First-principles data

ScAl (space group Pm3̄m, no. 221), lanthanum diffusion via vacancies, substituting for Sc, as a complex with a vacant Sc site
functional: r2SCAN meta-GGA
remark: not checked against measurements; the whole cell distorts, so it may depend on the cell's size; an upper bound; activation energies built on it missed their lab check
activation energy for migration in three dimensions: 1.86 eV
maximum saddle-point energy of the dopant-moving jumps, with the lowest dopant–vacancy pair as zero: 1.30 eV

zinc-blende gallium(III) arsenide (space group F4̄3m, no. 216), Ga(As)–N(As), charge 0, spin 1, about Cs symmetry, nucleus: As with 4 Ga at 2.45 to 2.52 Å, 3.91 Å from the atom with the most spin, mean of 2 alike
functional: DD-PBE0 on HSE06 geometries
remark: the ground state is unsure; the isotropic part lacks core polarization
⁷⁵As isotropic hfcc: 16.6 MHz
b(⁷⁵As) (anisotropic hf term, A∥ = a + 2b): 10.2 MHz

Ru at the bcc W Σ5 (210)[001] symmetric tilt GB, one solute per 0.90 nm² of boundary area
functional: DFT (PBEsol)
remark: the same calculation in r2SCAN missed its lab check
min E_seg vs. substitutional solute in bulk W (E_seg < 0: segregation favored): -1.40 eV

ruthenium metal (Ru) (space group P6₃/mmc, no. 194), substitutional-interstitial Cu-O pair (Cu on the Ru site), supercell of 96 sites, d_pair = 1.80 Å, no host neighbors in common, CN(O–Ru) = 3
functional: r2SCAN meta-GGA
d_min(O-Ru): 1.92 Å

aq. reaction producing Cd(OH)₂(H₂O)₂ + TeH₂ from H₂O + Cd(OH)(TeH)(H₂O)₂, pure water as a continuum only, non-dissociated solutes at 1 mol/L
functional: ωB97M-V/SMD//B3LYP-D4
remark: checked against only a few measurements
ΔG at 25 °C: 99.8 kJ mol⁻¹
reaction electronic energy: 127.2 kJ mol⁻¹

amorphous-phase Nb₂O₅, reaction Nb-O + H2S → Nb-SH + H-O of one molecule with one Nb-O bond, local geometry of one bond selected for a low transition state: length 3.39 Å, Nb–O–Nb angles involving it 113° and 134°, 5 O nearest neighbours at the attacked Nb, 2 Nb at the leaving O
functional: r²SCAN on r²SCAN+rVV10 geometries
remark: barely checked against measurements; a learned potential made the glass; other bonds change too; probably about 0.2 eV too low, to judge by coupled cluster on molecules; the search is unsure in glasses with a metal; the attacked bond doesn't fully break; a higher saddle may lie on the way; counted from a lower form of the glass
ΔE‡ (relative to the separated gas molecule and glass): 0.36 eV

Si(001)-2×1, clean, simulated with four surface dimers per cell, neutral S atom on Si's site, 1.18 nm² surface cell
functional: rev-vdW-DF2//r²SCAN+rVV10
remark: r2SCAN+rVV10 missed its lab check
ΔE_seg (L9 → L1, surface layer), <0 favourable: -2.86 eV
segregation energy from the ninth to the second atomic layer, negative if favourable: -1.02 eV
E_seg, 9th → 3rd layer, between dimer rows (negative if favorable): -0.24 eV
segregation energy from layer 9 to layer 3 (beneath a dimer row), negative if favorable: -0.97 eV

an extra Sn atom in organosilicate glass (SiCOH) with one methyl group to each Si, charge 0, mean over cells
functional: r2SCAN meta-GGA
remark: the glass is a bond-switching model
Bader charge of Sn at the start of migration: 0.95 e
total spin moment at the initial state (IS) of the hop: 0.0 μB
NN distance of Sn (initial state, IS, of the migration path): 1.79 Å
network deformation energy of the glass in the initial configuration of the diffusion hop: 4.99 eV

2H-tungsten(IV) selenide (space group P6₃/mmc, no. 194), Va(Se)–Hᵢ, 2H polytype, at the measured lattice, charge 0, Cs symmetry, local vibrational mode: the 2nd highest of 3, an asymmetric W-H-W stretch
functional: r2SCAN meta-GGA
fraction of the mode's kinetic energy localized on the defect's H atom: 0.99
polar angle θ of the displacement relative to c (defect H): 84 deg

SiCl₂N(CH₃)₂* on tetragonal MoSi₂(110) (Mo/Si termination)
functional: rev-vdW-DF2
remark: some starts fell apart, so it may be short-lived
Bader net charge Q_ads: -0.56 e
work function change upon adsorption at one adsorbate per 1.25 nm²: 0.05 eV
highest harmonic vibrational frequency of the adsorbate: 3033 1/cm

N on O's site in a stack of monoclinic HfO₂(010) between TiN(001) electrodes with 3.7 more O per nm², in m-HfO₂, 4.3 Å from the outermost atomic plane of the electrode at interface 1, coordinated by 3 Hf, 9.4×10¹³ cm⁻²
functional: LAK
remark: one site in one model; only its sign was checked against measurements
ΔΦ_e, positive for increasing effective work function: 0.16 eV

amorphous In-Ga-Zn-O (In:Ga:Zn = 1:4:1), O atom (bonded to 1 Ga and 2 Zn at 1.81 to 1.98 Å), melt-quench model no. 5, without defects
functional: r²SCAN with semicore states
remark: such values missed their lab check; a learned potential made the glass; the sign means little, as η is near 1
nuclear quadrupole coupling constant C_Q of ¹⁷O: -4.81 MHz